DFT results

## Cu1 Mn1 O6 Te1 (110) surface (P42nm, #102), terminated by 3 O, with Cu2Mn2Te2O6 beneath
r2SCAN results
surface energy: 0.87 J/m2

## YbAu4 (I4/m), (121) surface, ending in YbAu4 over YbAu4
r2SCAN results
surface energy: 0.93 J/m2

## melilite-type Na2ZnV2O7 (100) surface, NaO-terminated, with VO beneath
r2SCAN results
surface energy: 0.66 J/m2

## ordered Hf1.5Ti0.5Sb (101) surface (Immm, #71), terminated by half a plane of Hf, with Sb beneath
r2SCAN results
surface energy: 1.67 J/m2

## double perovskite Ca3WO6 (10-1) surface, O-terminated, with O, O and Ca beneath
r2SCAN results
surface energy: 1.19 J/m2

## Ba1 Pd1 S2 (130) surface (Cmcm, #63), S-terminated, with BaS beneath
r²SCAN+rVV10 results
surface energy: 0.70 J/m2

## Ca1 Hg2 (10-10) surface (P6/mmm, #191), Hg-terminated, with Ca beneath
r2SCAN results
surface energy: 0.96 J/m2

## F6 Ir1 K1 (01-12) surface (R-3, #148), F-terminated, with F beneath
r2SCAN results
surface energy: 0.16 J/m2